Calculated properties

compound  case  method  remark  result
polar orthorhombic (Pca21) Hf₀.₅Zr₀.₅O₂ with La on 6.25% of the cation sites and Ta on 6.25% of the cation sites  (001) film biaxially strained by +2%, one Hf₁₄Zr₁₄La₂Ta₂O₆₄ SQS, P reversal in 32 f.u., lowest path found, path unconstrained  LDA  not checked against measurements; the path passes a structure below both polar states; its saddle is one of uniform reversal  energy barrier for polarization reversal 19.2 meV per formula unit
wurtzite polymorph of AlN with As substituting for 4.17 of every 100 anions  Al₄₈N₄₆As₂ cell relaxed to zero stress, spatially uniform P reversal passing through the layered hexagonal configuration  r2SCAN+rVV10  not checked against measurements  energy barrier for polarization reversal 299.3 meV per formula unit; relative energy of the reversed state (initial state = 0, dopants not redistributed) 0.0 meV per formula unit; P_s = ΔP/2 along the c axis 129.9 μC/cm²
scandium-doped HfO₂ in the polar Pca2_1 phase, Sc on 6.25% of cation sites with compensating V_O on 1.56% of O sites  ε = -3% (biaxial), (111) film, Hf₃₀Sc₂O₆₃ SQS supercell, uniform P reversal, spacer and polar layers trading places  HSE06 on r2SCAN+rVV10 geometries  not checked against measurements  energy barrier for polarization reversal 41.2 meV per formula unit
charge-compensated Gd/Si co-doped polar orthorhombic HfO₂ (Pca2_1) with Gd on 12.5% and Si on 6.25% of cation sites and vacancies on 3.12% of O sites  zero stress, one Hf₂₆Gd₄Si₂O₆₂ SQS supercell, coherent switching, oxygen moving across the cation planes, Pbcm pathway  r2SCAN+rVV10  not checked against measurements; the polar phase is strongly distorted  energy barrier for polarization reversal 191.6 meV per formula unit; relative energy of the reversed state (initial state = 0, dopants not redistributed) 32.5 meV per formula unit; P_s = ΔP/2 along the c axis 75.7 μC/cm²
wurtzite BeO with Mg on 16.7% of the cation sites  stress-free, one quasi-random Be40Mg8O48 cell, lowest unconstrained path found for polarization reversal in 48 formula units  HSE06 on r2SCAN+rVV10 geometries  not checked against measurements  energy barrier for polarization reversal 35.4 meV per formula unit
lanthanum-doped ZrO₂ in the polar Pca2_1 phase, La on 6.25% of cation sites with compensating V_O on 1.56% of O sites  (001) film biaxially strained by 0%, one Zr₃₀La₂O₆₃ SQS, P reversal in 32 f.u., lowest path found, path unconstrained  r2SCAN  not checked against measurements  energy barrier for polarization reversal 24.9 meV per formula unit
Al/F co-substituted polar orthorhombic Hf₀.₅Zr₀.₅O₂, Al at 6.25% of the cation sublattice and F at 3.12% of the anion sublattice  zero stress, one Hf₁₅Zr₁₅Al₂O₆₂F₂ SQS supercell, coherent switching, oxygen moving across the cation planes, Pbcm pathway  r2SCAN+rVV10  not checked against measurements  energy barrier for polarization reversal 138.4 meV per formula unit; relative energy of the reversed state (initial state = 0, dopants not redistributed) 2.8 meV per formula unit; P_s = ΔP/2 along the c axis 71.8 μC/cm²
zinc-doped ZrO₂ in the polar Pca2_1 phase, Zn on 3.12% of cation sites with compensating V_O on 1.56% of O sites  ε = -2% (biaxial), (001) film, Zr₃₁ZnO₆₃ SQS supercell, uniform P reversal, spacer and polar layers trading places  PBEsol  not checked against measurements  energy barrier for polarization reversal 45.8 meV per formula unit; relative energy of the reversed state (initial state = 0, dopants not redistributed) 25.0 meV per formula unit; P_s = ΔP/2 along the c axis 56.5 μC/cm²
wz-AlN with Hf and compensating vacancies on 6.25% and 2.08% of the cation lattice sites, respectively  (0001) film biaxially strained by -3%, one Al₄₄Hf₃N₄₈ SQS, P reversal in 48 f.u., lowest path found, path unconstrained  r2SCAN+rVV10  not checked against measurements  energy barrier for polarization reversal 83.8 meV per formula unit
wurtzite-structure ZnO with 25% of its cation sites occupied by Be  (0001) epitaxial film, biaxial strain of 0%, alloy modelled by one Zn₃₆Be₁₂O₄₈ SQS, spatially uniform P reversal passing through hexagonal BN-like layers  LDA  not checked against measurements  energy barrier for polarization reversal 257.5 meV per formula unit; relative energy of the reversed state (initial state = 0, dopants not redistributed) -2.7 meV per formula unit; P_s = ΔP/2 along the c axis 95.4 μC/cm²
wurtzite ZnS with Ca on 16.7% of the cation sites  stress-free, one quasi-random Zn40Ca8S48 cell, uniform polarization reversal through the layered hexagonal structure  PBEsol  not checked against measurements  energy barrier for polarization reversal 230.0 meV per formula unit; relative energy of the reversed state (initial state = 0, dopants not redistributed) 1.0 meV per formula unit; P_s = ΔP/2 along the c axis 57.6 μC/cm²
polar orthorhombic (Pca21) HfO2 with Ca on 6.25% of the cation sites and compensating vacancies on 3.12% of the O sites  (111) film at +2% biaxial strain, one quasi-random Hf30Ca2O62 cell, uniform polarization reversal with the polar and spacer layers swapping roles  LDA  not checked against measurements  energy barrier for polarization reversal 43.4 meV per formula unit; relative energy of the reversed state (initial state = 0, dopants not redistributed) 34.0 meV per formula unit; P_s = ΔP/2 along the c axis 40.8 μC/cm²
wurtzite GaN with In on 16.7% of the cation sites  (0001) film at -2% biaxial strain, one quasi-random Ga40In8N48 cell, lowest unconstrained path found for polarization reversal in 48 formula units  PBEsol  not checked against measurements  energy barrier for polarization reversal 120.1 meV per formula unit
wurtzite Al0.75Sc0.25N with Si on 6.25% of the cation sites and compensating vacancies on 2.08% of the cation sites  (0001) film at +2% biaxial strain, one quasi-random Al32Sc12Si3N48 cell, lowest unconstrained path found for polarization reversal in 48 formula units  PBEsol  not checked against measurements  energy barrier for polarization reversal 52.5 meV per formula unit
polar orthorhombic (Pca21) Hf₀.₅Zr₀.₅O₂ with Al on 3.12% of the cation sites and P on 3.12% of the cation sites  zero stress, one Hf₁₅Zr₁₅AlPO₆₄ SQS supercell, coherent switching, oxygen moving across the cation planes, Pbcm pathway  r2SCAN+rVV10  not checked against measurements  energy barrier for polarization reversal 157.8 meV per formula unit; relative energy of the reversed state (initial state = 0, dopants not redistributed) -13.5 meV per formula unit; P_s = ΔP/2 along the c axis 76.4 μC/cm²
wurtzite ZnO with Zr on 4.17% of the cation sites and compensating vacancies on 4.17% of the cation sites  stress-free, one quasi-random Zn44Zr2O48 cell, lowest unconstrained path found for polarization reversal in 48 formula units  LDA  not checked against measurements  energy barrier for polarization reversal 67.8 meV per formula unit
polar orthorhombic (Pca21) Hf₀.₅Zr₀.₅O₂ with Sc on 12.5% of the cation sites and Mo on 6.25% of the cation sites  zero pressure, single Hf₁₃Zr₁₃Sc₄Mo₂O₆₄ SQS realization, lowest switching path found with all atoms free to move independently, 32 f.u.  r2SCAN  not checked against measurements  energy barrier for polarization reversal 23.2 meV per formula unit
wurtzite-type GaN with magnesium substituted on 16.7% and silicon on 16.7% of the cation sites  (0001) epitaxial film, biaxial strain of 0%, alloy modelled by one Ga₃₂Mg₈Si₈N₄₈ SQS, spatially uniform P reversal passing through hexagonal BN-like layers  HSE06 on r2SCAN+rVV10 geometries  not checked against measurements  energy barrier for polarization reversal 530.8 meV per formula unit
Ti-doped polar orthorhombic Hf₀.₇₅Zr₀.₂₅O₂ (Pca2₁) with Ti on 6.25% of cation sites  zero stress, single Hf₂₃Zr₇Ti₂O₆₄ SQS cell, homogeneous polarization switching with polar and spacer layers interchanged  r2SCAN  not checked against measurements; another path to the same state is lower  energy barrier for polarization reversal 44.8 meV per formula unit
beryllium-doped HfO₂ in the polar Pca2_1 phase, Be on 3.12% of cation sites with compensating V_O on 1.56% of O sites  (001) film, -2% biaxial strain, Hf₃₁BeO₆₃ SQS cell, homogeneous polarization switching via Pbcm with O crossing the cation planes  LDA  not checked against measurements  energy barrier for polarization reversal 142.2 meV per formula unit; relative energy of the reversed state (initial state = 0, dopants not redistributed) 9.2 meV per formula unit; P_s = ΔP/2 along the c axis 70.3 μC/cm²
wurtzite ZnO with Ca on 25% of the cation sites  (0001) film at -3% biaxial strain, one quasi-random Zn36Ca12O48 cell, uniform polarization reversal through the layered hexagonal structure  r2SCAN  not checked against measurements  energy barrier for polarization reversal 267.9 meV per formula unit; relative energy of the reversed state (initial state = 0, dopants not redistributed) 5.6 meV per formula unit; P_s = ΔP/2 along the c axis 85.2 μC/cm²
polar orthorhombic (Pca21) ZrO₂ with Sc on 9.38% of the cation sites and V on 9.38% of the cation sites  zero stress, one Zr₂₆Sc₃V₃O₆₄ SQS supercell, coherent switching, oxygen moving across the cation planes, Pbcm pathway  r2SCAN+rVV10  not checked against measurements  energy barrier for polarization reversal 102.9 meV per formula unit; relative energy of the reversed state (initial state = 0, dopants not redistributed) 0.7 meV per formula unit; P_s = ΔP/2 along the c axis 77.8 μC/cm²
polar orthorhombic (Pca21) HfO2 with Y on 6.25% of the cation sites and compensating vacancies on 1.56% of the O sites  (111) film at +1% biaxial strain, one quasi-random Hf30Y2O63 cell, uniform polarization reversal through the tetragonal structure  r2SCAN  not checked against measurements; the tetragonal structure is distorted  energy barrier for polarization reversal 69.5 meV per formula unit; relative energy of the reversed state (initial state = 0, dopants not redistributed) 15.6 meV per formula unit; P_s = ΔP/2 along the c axis 45.0 μC/cm²
wz-Al₀.₇₅Sc₀.₂₅N with Zr and compensating vacancies on 6.25% and 2.08% of the cation lattice sites, respectively  (0001) film biaxially strained by -3%, one Al₃₂Sc₁₂Zr₃N₄₈ SQS, P reversal in 48 f.u., lowest path found, path unconstrained  r2SCAN  not checked against measurements  energy barrier for polarization reversal 71.5 meV per formula unit